Calculated properties

At the DFT-r2SCAN level, ZnMg₂SeS₂(010) surface (Cmc2₁, no. 36) (ZnMg2SeS2 termination above ZnMg2SeS2, from the bulk band edges) shows an electron affinity of 3.1 eV.
At the DFT-r2SCAN level, a (101) slab of chiolite (Al₃Na₅F₁₄) (F termination above F, F, Na, NaAl, Na, F, F, F, F, F and F, from the bulk band edges) shows an electron affinity of 1.6 eV.